Computed values

When a Zn atom (bonded to 4 O; 3.37 Å from the defect) at interstitial H (charge +1; as a hydroxyl; nearest metals Zn at 2.4 Å, Zn at 2.6 Å, In at 2.7 Å, Ga at 3.0 Å and In at 3.0 Å) in a-InGaZnO4 (cooling rate 270 K/ps) is calculated with HSE06 on r2SCAN geometries (remark: such values missed their lab check; a learned potential made the glass; includes a lasting rearrangement of the glass), the ⁶⁷Zn NQCC (C_Q) is 25.9 MHz.